Relaxed structures from a DFT study of these cases:
- an O vacancy with 2 N in place of 2 O beside it near the interface of Al2O3 on Al0.25Ga0.75N(0001)
- an O vacancy near the interface of Al2O3 on Al0.25Ga0.75N(0001)

They can include metastable forms and reference structures, such as a clean host or a free molecule. Learned potentials proposed many of the starting structures, and made any amorphous part.

A periodic cell (Al71Ga56H4N77O76, charge -2), relaxed in r2SCAN:
284
Lattice="11.4785 0 0 -0.4415 11.47 0 -0.3357 -0.4538 23.5157" pbc="T T T"
N 3.5 0.887 0.019
N 5.579 3.181 0.042
N 8.726 2.399 0.143
N 2.527 4.003 0.116
N 10.948 4.795 0.096
N 7.846 5.497 0.06
N 0.805 10.091 0.053
N 0.359 1.684 0.188
N 4.713 6.29 0.195
N 6.928 8.593 0.185
N 6.539 0.168 0.312
N 1.74 7.084 0.269
N 10.047 7.842 0.319
N 3.958 9.332 0.253
N 9.115 10.923 0.325
Al 5.177 1.463 0.73
Ga 2.185 2.181 0.717
Ga 10.477 3.01 0.738
Ga 7.352 3.723 0.681
Ga 4.32 4.468 0.762
Ga 1.217 5.257 0.793
Ga 9.573 6 0.799
Ga 6.541 6.763 0.775
Al 3.492 7.576 0.837
Ga 0.359 8.356 0.845
Ga 2.57 10.625 0.751
Ga 10.96 11.341 0.795
Al 8.286 0.723 0.875
Ga 8.674 9.091 0.894
Al 5.673 9.84 0.858
N 5.169 1.404 2.671
N 2.15 2.179 2.692
N 10.511 2.979 2.692
N 7.394 3.735 2.68
N 4.311 4.5 2.719
N 1.235 5.314 2.745
N 6.519 6.808 2.727
N 3.396 7.569 2.722
N 5.66 9.905 2.741
N 2.55 10.68 2.713
N 10.946 11.383 2.739
N 8.236 0.693 2.752
N 9.609 6.022 2.752
N 0.392 8.317 2.784
N 8.724 9.1 2.808
Al 6.5 0.196 3.342
Al 3.44 0.944 3.334
Ga 0.362 1.711 3.35
Ga 5.634 3.207 3.323
Ga 2.545 3.987 3.341
Ga 3.867 9.374 3.343
Ga 8.731 2.486 3.353
Ga 10.946 4.756 3.374
Ga 7.828 5.512 3.355
Ga 4.749 6.292 3.351
Al 1.681 7.055 3.368
Ga 10.066 7.815 3.378
Ga 6.949 8.589 3.402
Ga 0.806 10.127 3.39
Ga 9.16 10.902 3.389
N 6.515 0.198 5.238
N 3.4 0.918 5.247
N 0.308 1.744 5.303
N 8.777 2.494 5.307
N 5.637 3.235 5.276
N 2.541 3.996 5.287
N 10.921 4.72 5.324
N 7.804 5.561 5.299
N 4.793 6.331 5.3
N 1.663 7.052 5.26
N 10.029 7.855 5.321
N 6.984 8.58 5.345
N 3.835 9.406 5.288
N 0.821 10.147 5.33
N 9.164 10.858 5.336
Ga 8.278 0.7 5.935
Ga 5.171 1.451 5.91
Ga 7.408 3.755 5.926
Ga 4.314 4.529 5.906
Ga 1.214 5.272 5.947
Ga 9.599 6.039 5.922
Al 6.527 6.825 5.913
Ga 3.429 7.597 5.917
Ga 0.344 8.343 5.931
Al 8.728 9.103 5.931
Ga 5.629 9.886 5.922
Al 2.548 10.654 5.92
Ga 11.382 -0.06 5.957
Ga 2.093 2.216 5.951
Al 10.497 2.978 5.951
N 4.262 4.529 7.842
N 9.61 6.028 7.846
N 6.535 6.838 7.785
N 8.745 9.123 7.815
N 2.564 10.642 7.811
N -0.067 -0.019 7.903
N 8.275 0.733 7.888
N 5.154 1.476 7.855
N 2.05 2.264 7.922
N 10.488 2.929 7.852
N 7.428 3.726 7.865
N 1.24 5.249 7.902
N 3.439 7.648 7.855
N 0.347 8.341 7.865
N 5.577 9.902 7.859
Ga 6.489 0.216 8.519
Ga 3.386 0.958 8.518
Al 0.319 1.719 8.549
Al 8.739 2.483 8.474
Ga 5.623 3.269 8.46
Al 2.556 4.014 8.501
Ga 10.899 4.75 8.53
Ga 7.831 5.56 8.507
Ga 4.779 6.338 8.453
Ga 1.682 7.069 8.492
Ga 10.05 7.806 8.499
Ga 6.956 8.634 8.474
Al 3.846 9.404 8.468
Ga 0.801 10.126 8.519
Ga 9.188 10.904 8.504
N 8.764 2.5 10.351
N 5.587 3.311 10.391
N 2.623 4.04 10.407
N 7.801 5.564 10.412
N 4.782 6.326 10.354
N 1.7 7.059 10.433
N 10.058 7.776 10.414
N 6.934 8.767 10.382
N 3.834 9.45 10.355
N 9.216 10.92 10.445
N 6.436 0.246 10.482
N 3.35 0.942 10.48
N 0.292 1.712 10.488
N 10.877 4.717 10.475
N 0.845 10.097 10.463
Ga 7.4 3.772 10.944
Ga 8.273 0.717 11.048
Al 4.365 4.617 10.989
Ga 1.203 5.269 10.97
Ga 3.487 7.621 10.97
Ga 8.762 9.125 10.979
Al 5.578 9.932 10.99
Ga 5.1 1.564 11.058
Ga 2.06 2.29 11.076
Al 10.452 2.966 11.058
Ga 0.343 8.29 11.068
Al 2.536 10.643 11.097
Ga -0.059 -0.153 11.192
Ga 6.505 6.908 11.242
Ga 9.52 6.023 11.28
H 8.326 0.746 12.582
O 5.246 9.884 12.714
O 7.288 3.329 12.768
O 4.644 4.783 12.756
O 1.027 5.168 12.789
O 3.836 7.472 12.786
O 9.058 8.915 12.803
O 4.674 2.067 12.875
O 10.383 2.961 12.877
O 0.319 8.024 12.901
O 2.564 10.864 12.887
O 1.826 2.545 12.979
O -0.235 10.754 12.991
N 8.998 6.098 13.093
Al 7.927 7.576 13.237
Al 5.642 3.421 13.637
Al 8.742 2.755 13.71
Al 0.462 3.686 13.73
Al 3.782 6.013 13.825
Al 5.193 8.298 13.761
Al 4.105 10.722 13.813
Al 10.61 9.139 13.873
Al 3.245 2.269 14.003
Al 0.452 6.563 13.961
Al 1.586 -0.235 14.189
N 6.905 8.401 14.544
O 8.648 1.185 14.605
O 11.032 5.106 14.649
O 2.208 6.263 14.709
O 5.5 0.34 14.806
Al 9.199 5.464 14.788
O 4.066 3.641 14.853
O 4.981 6.677 14.91
O 4.121 9.295 14.867
O 0.386 0.841 15.023
O 3.063 0.802 15.007
O 10.677 7.615 15.026
O 6.559 2.832 15.103
O 8.939 3.737 15.124
O 9.522 10.122 15.062
O 1.011 9.834 15.224
Al 10.147 0.379 15.255
Al 7.01 1.004 15.399
O 0.965 3.326 15.456
O 7.455 5.665 15.574
Al 7.978 9.438 15.633
Al 6.519 7.135 15.852
Al 7.419 3.99 16.233
Al 4.49 0.751 16.333
O 7.263 10.895 16.35
Al -0.114 4.672 16.367
Al 0.548 1.889 16.538
Al 2.268 6.356 16.467
Al 4.304 3.884 16.591
Al 4.054 8.991 16.559
Al 10.006 7.46 16.735
O 8.302 8.062 16.696
O 10.297 1.21 16.794
O 9.728 5.664 16.755
Al 1.105 9.231 16.818
O 2.532 8.076 16.856
O 6.161 1.258 17.024
O 0.684 6.062 17.029
O 3.831 2.269 17.146
O 5.397 7.928 17.181
O 5.886 4.343 17.276
O 3.237 5.131 17.32
O 3.941 10.641 17.282
O -0.51 8.824 17.376
O -0.249 3.345 17.556
O 8.469 3.675 17.714
Al 7.184 0.182 17.87
Al 9.587 2.34 17.946
O 1.498 1.305 18.011
Al 9.078 5.285 18.5
O 1.667 9.852 18.464
O 8.469 1.041 18.63
Al 3.277 2.23 18.818
O 9.799 7.116 18.851
Al 5.112 7.556 18.896
Al 10.27 9.142 18.978
Al 1.506 -0.076 19.149
Al 5.89 4.528 19.07
O 5.888 10.665 19.069
O 2.097 3.576 19.223
Al 2.928 5.212 19.24
O 8.672 9.974 19.208
Al 4.057 10.551 19.182
O -0.635 10.881 19.235
Al 0.258 3.325 19.329
O 4.66 5.91 19.317
O 3.794 8.696 19.273
O 1.714 6.556 19.404
O 3.416 0.544 19.497
O 10.527 2.028 19.494
O 10.642 4.821 19.497
Al 1.98 8.357 19.538
Al 9.832 0.347 19.551
O 4.78 3.183 19.564
O 7.528 5.144 19.567
Al -0.148 6.553 19.681
Al 7.094 9.592 19.732
O 6.519 7.984 19.802
O 0.147 8.424 19.991
O 1.585 -0.327 21.052
O 6.702 1.98 21.231
O 0.536 3.491 21.22
O 3.046 5.025 21.18
O 3.994 10.528 21.192
O 9.269 0.505 21.283
Al 5.217 2.845 21.423
O 5.8 4.67 21.422
O 2.074 8.592 21.358
Al 3.198 0.375 21.544
O 3.402 2.201 21.456
O 8.923 3.754 21.465
Al 7.595 5.044 21.489
O 10.831 6.272 21.456
O 7.216 9.668 21.502
O 8.031 6.835 21.607
O 4.839 7.55 21.612
O 10.01 9.185 21.624
Al 0.48 9.509 21.608
Al 2.231 3.546 21.746
Al 10.585 4.454 21.68
Al 8.328 2.024 21.757
Al 4.472 5.807 21.838
Al 6.631 7.976 21.752
Al 3.694 8.922 21.9
Al 9.644 7.447 22.004
Al 8.737 10.38 22.022
H 0.023 1.208 22.681
H 6.227 -0.3 22.802
H 1.367 6.654 22.764

A periodic cell (Al71Ga56H4N77O76, charge +4), relaxed in HSE06:
284
Lattice="11.4785 0 0 -0.4415 11.47 0 -0.3357 -0.4538 23.5157" pbc="T T T"
N 3.474 0.89 0.027
N 5.564 3.183 0.069
N 2.521 4.015 0.127
N 10.936 4.8 0.138
N 7.819 5.492 0.102
N 0.795 10.095 0.084
N 0.345 1.687 0.212
N 8.71 2.401 0.186
N 4.693 6.298 0.227
N 6.898 8.593 0.208
N 6.519 0.162 0.333
N 1.716 7.089 0.303
N 3.923 9.329 0.262
N 9.101 10.928 0.349
N 10.019 7.847 0.365
Al 5.158 1.456 0.731
Ga 2.17 2.191 0.715
Ga 7.333 3.716 0.705
Ga 10.468 3.007 0.757
Ga 4.305 4.47 0.774
Ga 1.21 5.262 0.808
Ga 9.553 6.001 0.823
Ga 6.518 6.767 0.797
Ga 2.553 10.629 0.768
Ga 10.945 11.344 0.815
Al 8.264 0.716 0.893
Al 3.465 7.58 0.862
Ga 0.339 8.358 0.864
Ga 8.643 9.103 0.909
Al 5.64 9.838 0.865
N 5.152 1.391 2.684
N 2.136 2.171 2.702
N 10.501 2.968 2.719
N 7.381 3.73 2.73
N 4.296 4.494 2.744
N 2.536 10.667 2.737
N 8.22 0.678 2.779
N 1.223 5.305 2.772
N 9.586 6.013 2.804
N 6.502 6.797 2.779
N 3.379 7.565 2.758
N 0.372 8.309 2.815
N 8.699 9.093 2.834
N 5.635 9.89 2.762
N 10.928 11.37 2.765
Al 6.48 0.181 3.338
Al 3.421 0.932 3.327
Ga 0.353 1.695 3.342
Ga 8.726 2.466 3.334
Ga 5.609 3.187 3.3
Ga 2.529 3.971 3.329
Ga 4.722 6.284 3.349
Ga 10.939 4.741 3.362
Ga 7.809 5.505 3.366
Al 1.662 7.046 3.372
Ga 10.046 7.819 3.37
Ga 6.929 8.59 3.401
Ga 3.849 9.37 3.352
Ga 0.792 10.12 3.388
Ga 9.146 10.888 3.391
N 6.502 0.173 5.257
N 3.384 0.895 5.256
N 0.296 1.714 5.314
N 8.773 2.46 5.313
N 5.613 3.203 5.277
N 2.529 3.967 5.297
N 10.921 4.697 5.345
N 4.759 6.314 5.338
N 1.646 7.035 5.29
N 3.827 9.386 5.33
N 0.808 10.129 5.346
N 7.79 5.545 5.42
N 10.012 7.85 5.35
N 6.963 8.57 5.374
N 9.152 10.826 5.364
Ga 7.383 3.668 5.838
Ga 11.37 -0.085 5.94
Ga 8.271 0.667 5.907
Ga 5.147 1.417 5.879
Ga 2.077 2.185 5.923
Al 10.494 2.945 5.922
Ga 4.295 4.493 5.866
Ga 1.222 5.242 5.916
Ga 9.646 6.037 5.856
Al 6.473 6.843 5.874
Ga 3.399 7.59 5.907
Ga 0.332 8.34 5.903
Al 8.7 9.085 5.937
Ga 5.618 9.871 5.92
Al 2.529 10.636 5.906
N 5.142 1.442 7.845
N 10.485 2.899 7.85
N 4.256 4.478 7.829
N 6.491 6.82 7.837
N 2.546 10.611 7.82
N -0.084 -0.065 7.913
N 8.274 0.709 7.883
N 2.039 2.222 7.918
N 7.414 3.676 7.863
N 1.246 5.213 7.917
Ga 7.827 5.502 7.948
N 9.629 6.006 7.886
N 3.405 7.624 7.915
N 0.322 8.318 7.869
N 8.696 9.079 7.877
N 5.587 9.867 7.909
Al 8.747 2.444 8.431
Ga 5.602 3.219 8.413
Ga 4.715 6.262 8.371
Ga 1.617 7.035 8.444
Al 3.84 9.408 8.43
Ga 6.493 0.211 8.475
Ga 3.376 0.925 8.484
Al 0.317 1.673 8.511
Al 2.558 3.95 8.464
Ga 10.929 4.684 8.451
Ga 10.046 7.811 8.463
Ga 6.924 8.607 8.515
Ga 0.789 10.096 8.503
Ga 9.174 10.886 8.478
N 8.774 2.496 10.325
N 4.648 6.25 10.322
N 6.457 0.258 10.436
N 5.616 3.282 10.364
N 2.669 3.946 10.394
N 10.084 7.79 10.43
N 3.832 9.432 10.374
N 9.183 10.861 10.436
N 3.354 0.891 10.458
N 0.278 1.662 10.464
N 10.946 4.643 10.453
N 1.625 7.018 10.473
N 0.832 10.052 10.478
N 6.861 8.677 10.578
Ga 3.383 7.628 10.669
Ga 8.275 0.668 11.05
Ga 5.082 1.507 11.038
Al 10.455 2.888 11.047
Ga 7.365 3.539 11.003
Al 4.374 4.514 10.997
Ga 1.333 5.171 10.958
Ga 8.742 9.104 11.022
Al 5.528 10.028 11.017
Ga -0.083 -0.176 11.149
Ga 2.053 2.2 11.054
Al 2.509 10.629 11.099
Ga 10.063 6.089 11.189
Ga 6.063 7.067 11.238
Ga 0.373 8.319 11.19
N 7.53 5.779 11.595
N 8.426 6.242 12.32
H 8.344 0.726 12.585
O 4.905 4.745 12.721
O 1.077 5.013 12.749
O 4.986 7.484 12.749
O 5.231 10.27 12.741
O 10.337 2.92 12.849
O 7.304 3.243 12.805
O 9.177 8.937 12.811
O 4.648 1.97 12.862
O 1.79 2.434 12.93
O 2.489 10.763 12.867
O 0.168 7.802 13.047
O -0.259 10.754 12.951
Al 5.64 3.273 13.696
Al 0.413 3.581 13.656
Al 4.34 6.104 13.733
Al 8.351 7.75 13.741
Al 8.749 2.75 13.788
Al 5.397 8.873 13.805
Al 10.693 9.267 13.917
Al 3.956 11.045 13.92
Al 3.175 2.245 14.016
Al 0.873 6.35 13.991
O 2.697 6.495 14.114
Al 1.113 11.178 14.153
O 10.956 5.093 14.466
O 8.682 1.191 14.645
N 6.928 8.43 14.628
O 4.11 3.537 14.818
O 5.531 0.468 14.947
O 3.089 0.66 14.868
O 9.586 7.317 14.898
O 4.165 9.476 14.888
O 0.434 0.769 15.077
O 6.621 2.861 15.144
O 8.89 3.855 15.098
O 0.729 9.628 15.06
O 9.489 10.111 15.131
Al 9.354 5.53 15.214
Al 10.173 0.395 15.318
O 1.028 3.311 15.325
O 4.869 6.397 15.369
Al 7.077 1.062 15.517
O 7.545 5.776 15.724
Al 7.954 9.506 15.832
O 1.055 6.267 15.872
Al 2.851 6.483 15.983
Al 6.461 7.178 16.046
Al 0.176 4.753 16.233
Al 7.388 4.042 16.297
O 7.282 10.981 16.445
Al 4.646 0.843 16.511
Al 0.613 1.946 16.558
Al 4.311 3.935 16.571
O 2.616 8.144 16.642
Al 4.067 9.159 16.626
O 10.341 1.385 16.745
Al 1.034 9.036 16.703
O 10.065 5.691 16.861
O 8.023 8.141 16.949
O 6.271 1.372 17.147
O 3.852 2.311 17.143
Al 9.634 7.426 17.055
O 3.15 5.154 17.181
O 5.356 8.067 17.236
O 5.887 4.363 17.309
O 10.854 8.679 17.289
O 4.001 10.754 17.38
O -0.015 3.503 17.511
O 8.55 3.762 17.691
Al 7.239 0.257 18.009
O 1.575 1.327 17.962
Al 9.641 2.418 17.957
O 1.537 9.781 18.296
O 8.559 1.124 18.655
Al 9.071 5.208 18.695
Al 3.306 2.262 18.85
O 9.649 7.021 18.878
Al 5.054 7.612 18.949
Al 10.358 9.331 18.925
Al 1.582 -0.077 19.065
Al 5.846 4.544 19.133
O 5.955 10.688 19.146
O -0.597 11.007 19.118
O 2.145 3.623 19.209
Al 2.869 5.287 19.164
O 4.598 5.937 19.226
O 1.567 6.583 19.203
O 3.72 8.758 19.246
O 8.727 10.017 19.194
Al 0.33 3.407 19.341
Al 4.134 10.592 19.308
O 10.612 2.115 19.441
O 3.408 0.534 19.491
O 10.655 4.834 19.541
Al 1.909 8.38 19.496
Al 9.902 0.454 19.6
O 4.797 3.159 19.578
O 7.502 5.088 19.628
Al 7.168 9.558 19.739
Al -0.242 6.597 19.75
O 6.492 7.992 19.816
O 0.068 8.447 19.937
O 1.584 -0.371 20.999
O 2.993 5.109 21.15
O 0.554 3.543 21.225
O 3.967 10.526 21.217
O 9.316 0.546 21.306
O 6.707 2.001 21.26
O 2.019 8.556 21.32
O 3.383 2.215 21.448
O 5.747 4.694 21.422
Al 5.211 2.844 21.45
O 8.925 3.767 21.502
O 10.787 6.302 21.488
O 7.27 9.648 21.503
Al 3.156 0.383 21.567
Al 7.561 5.038 21.56
O 7.999 6.833 21.638
O 4.8 7.561 21.594
Al 10.587 4.462 21.731
O 10.031 9.205 21.665
Al 0.464 9.517 21.652
Al 8.32 2.044 21.807
Al 2.241 3.595 21.752
Al 6.606 7.984 21.774
Al 4.423 5.825 21.873
Al 3.634 8.909 21.91
Al 8.755 10.405 22.045
Al 9.599 7.472 22.055
H -0.003 1.211 22.709
H 6.213 -0.31 22.825
H 1.356 6.66 22.799

A periodic cell (Al71Ga56H4N77O76, charge +3, net moment 1 μB), relaxed in HSE06:
284
Lattice="11.4785 0 0 -0.4415 11.47 0 -0.3357 -0.4538 23.5157" pbc="T T T"
N 3.473 0.891 0.024
N 5.562 3.184 0.065
N 2.52 4.016 0.122
N 10.936 4.802 0.132
N 7.82 5.495 0.096
N 0.794 10.098 0.081
N 0.344 1.69 0.212
N 8.711 2.402 0.182
N 4.692 6.298 0.223
N 6.898 8.595 0.207
N 6.519 0.165 0.332
N 1.716 7.092 0.301
N 3.922 9.331 0.259
N 9.1 10.93 0.346
N 10.02 7.849 0.362
Al 5.156 1.459 0.731
Ga 2.17 2.193 0.716
Ga 7.333 3.719 0.703
Ga 10.467 3.011 0.758
Ga 4.303 4.472 0.774
Ga 1.209 5.264 0.807
Ga 9.553 6.003 0.822
Ga 6.517 6.768 0.796
Ga 2.552 10.631 0.768
Ga 10.944 11.347 0.815
Al 8.264 0.719 0.894
Al 3.466 7.582 0.861
Ga 0.339 8.362 0.865
Ga 8.643 9.104 0.91
Al 5.64 9.841 0.865
N 5.152 1.397 2.684
N 2.135 2.177 2.703
N 10.5 2.976 2.718
N 7.38 3.736 2.722
N 4.295 4.499 2.741
N 2.535 10.674 2.736
N 8.22 0.685 2.778
N 1.222 5.311 2.769
N 9.587 6.02 2.799
N 6.502 6.804 2.772
N 3.38 7.571 2.755
N 0.372 8.316 2.813
N 8.699 9.1 2.834
N 5.636 9.898 2.761
N 10.928 11.377 2.765
Al 6.481 0.188 3.343
Al 3.422 0.939 3.331
Ga 0.351 1.703 3.348
Ga 8.724 2.475 3.34
Ga 5.611 3.194 3.305
Ga 2.528 3.979 3.335
Ga 10.938 4.749 3.369
Ga 7.809 5.512 3.369
Ga 4.724 6.29 3.353
Al 1.662 7.052 3.374
Ga 10.047 7.824 3.376
Ga 6.929 8.595 3.404
Ga 3.849 9.376 3.355
Ga 0.792 10.127 3.393
Ga 9.145 10.896 3.396
N 6.503 0.183 5.26
N 3.385 0.906 5.259
N 0.293 1.727 5.318
N 8.771 2.475 5.315
N 5.616 3.214 5.277
N 2.527 3.979 5.3
N 10.92 4.71 5.348
N 4.763 6.322 5.335
N 1.647 7.044 5.286
N 3.828 9.397 5.327
N 0.809 10.139 5.348
N 7.791 5.557 5.399
N 10.014 7.86 5.351
N 6.964 8.579 5.373
N 9.151 10.839 5.365
Ga 11.37 -0.074 5.949
Ga 8.272 0.684 5.92
Ga 5.15 1.431 5.889
Ga 2.076 2.197 5.932
Al 10.49 2.96 5.936
Ga 7.384 3.69 5.853
Ga 4.296 4.502 5.875
Ga 1.219 5.256 5.931
Ga 9.638 6.047 5.869
Al 6.479 6.848 5.882
Ga 3.401 7.598 5.912
Ga 0.336 8.347 5.913
Al 8.701 9.096 5.943
Ga 5.619 9.88 5.928
Al 2.531 10.646 5.914
N 5.145 1.458 7.849
N 4.254 4.487 7.832
N 6.493 6.832 7.838
N 2.55 10.622 7.825
N -0.083 -0.05 7.917
N 8.275 0.731 7.892
N 2.037 2.235 7.921
N 10.479 2.918 7.861
N 7.413 3.699 7.865
N 1.244 5.232 7.926
N 9.626 6.024 7.885
N 3.41 7.636 7.902
N 0.332 8.328 7.873
N 8.699 9.096 7.873
N 5.588 9.879 7.911
Ga 7.828 5.522 8.011
Ga 5.606 3.235 8.44
Ga 4.711 6.274 8.38
Al 3.841 9.411 8.444
Ga 6.494 0.224 8.486
Ga 3.378 0.938 8.492
Al 0.312 1.69 8.521
Al 8.738 2.469 8.463
Al 2.554 3.966 8.476
Ga 10.925 4.706 8.479
Ga 1.635 7.053 8.474
Ga 10.052 7.831 8.475
Ga 6.931 8.623 8.527
Ga 0.79 10.108 8.514
Ga 9.173 10.902 8.493
N 4.664 6.253 10.317
N 6.458 0.265 10.441
N 8.747 2.542 10.351
N 5.627 3.3 10.38
N 2.653 3.965 10.4
N 10.088 7.81 10.421
N 3.837 9.439 10.38
N 9.178 10.882 10.444
N 3.359 0.906 10.461
N 0.271 1.684 10.466
N 10.917 4.688 10.469
N 1.659 7.037 10.496
N 0.83 10.062 10.484
N 6.869 8.688 10.569
Ga 3.431 7.632 10.75
Ga 5.098 1.529 11.039
Al 10.441 2.92 11.047
Al 4.37 4.522 10.998
Ga 1.301 5.194 10.968
Ga 8.748 9.113 11.033
Al 5.542 10.027 11.011
Ga 8.269 0.714 11.056
Ga 2.051 2.214 11.056
Ga 7.375 3.688 11.065
Al 2.512 10.638 11.097
Ga -0.087 -0.162 11.152
Ga 9.921 6.105 11.196
Ga 6.167 7 11.188
Ga 0.366 8.312 11.189
N 7.55 5.705 11.512
N 8.457 6.157 12.428
H 8.37 0.707 12.592
O 4.878 4.721 12.731
O 4.987 7.47 12.696
O 5.243 10.263 12.735
O 7.28 3.159 12.826
O 1.104 4.998 12.765
O 9.178 8.93 12.823
O 4.642 1.946 12.872
O 1.787 2.414 12.937
O 10.342 2.911 12.853
O 2.495 10.765 12.867
O -0.258 10.76 12.955
O 0.178 7.81 13.058
Al 5.638 3.252 13.7
Al 0.415 3.574 13.654
Al 4.343 6.107 13.712
Al 8.362 7.666 13.689
Al 8.749 2.732 13.779
Al 5.413 8.846 13.773
Al 10.687 9.263 13.909
Al 3.971 11.031 13.906
Al 3.178 2.226 14.011
Al 0.873 6.347 13.985
O 2.702 6.508 14.108
Al 1.117 11.172 14.154
O 10.953 5.085 14.462
N 6.942 8.393 14.594
O 8.682 1.182 14.656
O 4.099 3.515 14.826
O 5.536 0.45 14.943
O 3.099 0.646 14.883
O 9.584 7.316 14.924
O 4.181 9.453 14.866
O 0.441 0.762 15.086
O 8.883 3.827 15.104
O 0.739 9.627 15.059
O 9.5 10.109 15.132
O 6.594 2.85 15.175
Al 9.335 5.509 15.171
Al 10.177 0.388 15.318
O 1.015 3.302 15.329
O 4.87 6.389 15.354
Al 7.074 1.052 15.516
O 7.545 5.759 15.743
Al 7.955 9.485 15.786
O 1.06 6.249 15.869
Al 2.856 6.47 15.971
Al 6.468 7.169 16.026
Al 0.158 4.745 16.222
Al 7.387 4.028 16.3
O 7.277 10.954 16.427
Al 4.634 0.826 16.497
Al 0.61 1.941 16.558
Al 4.316 3.917 16.568
O 2.622 8.132 16.637
Al 4.076 9.144 16.6
Al 1.042 9.029 16.694
O 10.343 1.373 16.75
O 10.047 5.668 16.847
O 8.021 8.145 16.937
Al 9.635 7.421 16.983
O 3.852 2.297 17.149
O 6.261 1.341 17.151
O 3.159 5.146 17.181
O 5.357 8.053 17.226
O 5.884 4.352 17.317
O 10.865 8.663 17.272
O 3.994 10.733 17.369
O -0.019 3.497 17.513
O 8.542 3.744 17.698
Al 7.241 0.224 17.991
O 1.569 1.322 17.969
Al 9.633 2.402 17.957
O 1.543 9.771 18.294
O 8.556 1.099 18.646
Al 9.077 5.213 18.66
O 9.66 7.029 18.849
Al 3.306 2.252 18.851
Al 5.054 7.603 18.936
Al 10.345 9.297 18.904
Al 1.575 -0.09 19.059
Al 5.848 4.54 19.13
Al 2.87 5.28 19.148
O 5.951 10.667 19.138
O -0.602 10.981 19.106
O 2.143 3.616 19.211
O 4.597 5.931 19.229
O 1.566 6.575 19.199
O 8.724 10.002 19.197
Al 0.324 3.398 19.335
O 3.72 8.744 19.253
Al 4.129 10.578 19.293
O 10.607 2.101 19.441
O 3.408 0.523 19.489
O 10.649 4.831 19.535
Al 1.907 8.371 19.492
Al 9.9 0.433 19.591
O 4.797 3.156 19.582
O 7.507 5.093 19.619
Al -0.247 6.593 19.736
Al 7.164 9.543 19.734
O 6.486 7.979 19.817
O 0.067 8.441 19.934
O 1.579 -0.374 20.994
O 2.993 5.105 21.148
O 0.55 3.538 21.221
O 3.965 10.521 21.213
O 9.314 0.539 21.3
O 6.706 1.996 21.262
O 2.015 8.552 21.318
O 3.379 2.209 21.444
Al 5.211 2.841 21.447
O 5.751 4.693 21.418
O 8.923 3.763 21.498
Al 7.564 5.038 21.547
O 10.784 6.3 21.48
O 7.266 9.642 21.499
Al 3.155 0.378 21.559
O 7.999 6.834 21.636
O 4.799 7.559 21.6
Al 0.459 9.514 21.645
Al 2.239 3.592 21.745
Al 10.584 4.461 21.721
O 10.029 9.202 21.666
Al 8.322 2.04 21.802
Al 6.603 7.981 21.774
Al 4.423 5.822 21.867
Al 3.632 8.906 21.906
Al 8.751 10.4 22.042
Al 9.599 7.471 22.052
H -0.004 1.215 22.709
H 6.213 -0.305 22.823
H 1.356 6.664 22.797
